[HSE] diamond-cubic Ge, Cd_Ge defect, at the measured lattice, charge 0, spin 1, about C3v symmetry, nucleus: Ge with 4 Ge at 2.41 to 2.45 Å, 2.41 Å from the atom with the most spin, mean of 3 alike (remark: probably depends on the cell's size; sensitive to the k-mesh; the isotropic part lacks core polarization): smallest-magnitude principal value of the ⁷³Ge hyperfine tensor = 0.81 MHz, principal HFCC A(⁷³Ge), intermediate in magnitude = 1.50 MHz, principal component of A(⁷³Ge) with the largest absolute value = 1.97 MHz
[HSE] zinc-blende SiGe (space group F-43m), P on Ge's site next to Sb on Si's site, an ordered alloy, charge +1, spin 1/2, about C3v symmetry, nucleus: Ge with 3 Si at 2.38 to 2.39 Å and 1 Sb at 2.61 Å, 4.43 Å from the atom with the most spin, mean of 3 alike (remark: the isotropic part lacks core polarization): smallest-magnitude principal value of the ⁷³Ge hyperfine tensor = -0.52 MHz, principal HFCC A(⁷³Ge), intermediate in magnitude = -0.81 MHz, principal component of A(⁷³Ge) with the largest absolute value = -5.85 MHz